| Formula | Symmetry | Method | Result |
|---|---|---|---|
| Hf₄CN₃ | R3̄m | DFT (r2SCAN) | density 13.48 g/cm³; energy above competing phases 23 meV/atom; cohesive energy 7.65 eV/atom; states at Fermi level 0.26 per eV per atom |
| TiNb6Mo3 | P21/m | DFT (r2SCAN) | density 8.70 g/cm³; cohesive energy 6.08 eV/atom; states at Fermi level 1.072 per eV per atom |
| ScHfGe₄ | Amm2 | DFT (r2SCAN) | density 7.87 g/cm³; energy above competing phases -6 meV/atom; cohesive energy 4.86 eV/atom; states at Fermi level 0.26 per eV per atom |
| Lu₂Mn₃Si₅ | P4/mnc | DFT (r2SCAN) | density 7.33 g/cm³; energy above competing phases -15 meV/atom; cohesive energy 4.73 eV/atom; states at Fermi level 0.44 per eV per atom |